| crystal | symmetry | method | remark | formation energy per atom [eV/atom] | measured |
|---|---|---|---|---|---|
| CuZnAsBr | R3m | PBE+D3(BJ) | - | -0.16 | - |
| rock-salt PbS | - | r²SCAN | doubtful: it includes the strain energy of another functional's geometry | -0.69 | formation enthalpy -0.518 eV/atom (298 K) |
| pyrite IrO2 | - | vdW-DF2 | doubtful: it includes the strain energy of another functional's geometry | -0.98 | IrO2 (P42/mnm): formation enthalpy -57.4 kcal/mol, or -0.83 eV/atom (298 K) |
| CoCuAl2 | P4/mmm | r²SCAN | - | -0.41 | - |
| Fe2CoNi | P4/mmm | LDA | - | 0.09 | - |
| Pb5Se4Te | C2/m | GGA-PBEsol | - | -0.49 | - |
| Mg3ZnO4 | Pmmm | LAK | doubtful: it includes the strain energy of another functional's geometry | -2.68 | - |
| Ga4AlAs4Sb | Cm | r2SCAN+SOC | doubtful: it includes the strain energy of another functional's geometry | -0.42 | - |